DFT results

Calculations on perovskite PbTiO3 with 6 Zr for Ti in 8 formula units (one quasi-random cell, stress-free, space group Cc) with r2SCAN+rVV10 (remark: not checked against measurements) yield a CN_eff(Zr) of 5.8, a maximum deviation of zirconium from its ideal crystallographic position of 0.21 Å, a mean titanium–ligand distance of 1.922 Å, a length of the shortest bond to any titanium atom of 1.808 Å, a CN_eff(Ti) of 4.7 and a maximum deviation of titanium from its ideal crystallographic position of 0.31 Å.
With r2SCAN+rVV10, we obtain for o-ZrO2 (Pca2₁, polar) (on a (101) polar-phase template at +3% epitaxial strain, each phase in its own minimum-energy orientation) a CN_eff(Zr) of 6.5, a mean Zr bond length of 2.155 Å, a CN_eff(O) of 3.3 and a mean O bond length of 2.157 Å.